Pd2GeSi (P21) was studied in HSE03, where its calculated band gap equals 0.0 eV. Within r²SCAN, a substitutional Co impurity at the Ru site (CoRu) (site 4 of 5) in Ru4Ir (P-6m2) (with 4.17% cobalt) is found to have a density of states within about 0.4 eV of the Fermi level of 0.836 states/eV per atom. Mg2Hf3TiO10 (Cm) was studied in HSE06+BSE, where its binding energy of the lowest direct exciton equals 1.246 eV, its energy of the lowest bright exciton equals 4.093 eV and its refractive index at 589 nm with excitons equals 2.033. Within r²SCAN, the (110) surface of Y3Pd2Al (P4/mmm) (7.3 Å film) is found to have a mean distance to the nearest neighbour of 2.954 Å, a distance between the film's outermost nuclei of 5.092 Å and a shortest distance between two atoms of 2.801 Å. Y3ScBiTe3 (Amm2) was studied in r²SCAN, where its energy of formation equals -1.4 eV per atom. A (100) film of V3C (approximately 8 Å thick, with Nb on the outermost V sites) was studied in HSE06, where its calculated band gap equals 0.0 eV. A substitutional Mg impurity at the Ti site (MgTi) (site 2 of 2) in Ta5Ti3C8 (C222) (1 in every 6 substituted) was studied in r2SCAN+D3(BJ)-ATM+SOC (remark: doubtful: it includes the strain energy of another functional's geometry), where its substitution energy equals 2.8 eV. Within r²SCAN, a neutral F vacancy in Na3PoF (Pm-3m) (40-atom cell) is found to have a mean outward shift of the defect site's first shell of neighbours of 0.100 Å and a largest shift of a host atom of 0.100 Å. CoNi2 (Immm) was studied in PBEsol+DMFT, where its largest lasting moment of a d shell in the paramagnet equals 1.186 μB and its largest instantaneous moment of a d shell equals 1.718 μB. A substitutional Pd impurity at the Ni site (PdNi) in Sc2Ni2O7 (Fd-3m) (1 in every 8 substituted) was studied in PBEsol (remark: doubtful: two programs disagree under PBEsol), where its substitution energy equals 1.0 eV. The (010) surface of Sr2GeO4 (Fddd) (7.8 Å film) was studied in HSE06, where its surface energy equals 1.0 J/m². a (001)-oriented trirutile Cr2TeO6 surface (film thickness 13.7 Å) was studied in r2SCAN+rVV10, where its largest spin moment on one atom equals 2.568 μB. Within r²SCAN, a (100)-oriented Y4Ru3Ni surface (I4/mmm) (film thickness 11.9 Å) is found to have a mean distance to the nearest neighbour of 2.837 Å, a distance between the film's outermost nuclei of 9.706 Å and a shortest distance between two atoms of 2.720 Å. Within SevenNet-l3i5 (machine-learned potential), a substitutional Hf impurity at the vanadium site (Hf_V) (next to 4 Ti and 4 V) in TiV2Ir (F-43m) (1 in every 16 substituted) is found to have a substitution energy of 0.1 eV. Within r²SCAN, the (11-20) surface of SrPt2Si (P6222) (10.3 Å film) is found to have a work function of 3.7 eV. L12 TaCo3 (Pm-3m) was studied in WC, where its density of states within about 0.4 eV of the Fermi level equals 1.077 states/eV per atom.